DFT results

YScPdGa intermetallic (#38) by DFT (r2SCAN) => nearest-neighbour Pd–Ga distance 2.74 Å, nearest-neighbour Sc–Pd distance 2.86 Å, nearest-neighbour Y–Pd distance 2.94 Å
V₂Pd intermetallic (#129) by DFT (r2SCAN) => first-neighbor distance r(V–V) 2.56 Å, nearest-neighbour V–Pd distance 2.59 Å